When grain boundary diffusion of O along the Σ3(111)[1-10] symmetric tilt boundary of fcc Cu is calculated with PBEsol (remark: the same calculation in r2SCAN missed its lab check), the activation energy including any defect formation (along [1-10]) is 0.63 eV, the activation energy including any defect formation (along [11-2]) is 0.63 eV, the activation energy in the easiest direction minus the bulk's is 0.06 eV and the activation energy in the easiest direction minus the bulk's, plus the segregation energy is -0.03 eV.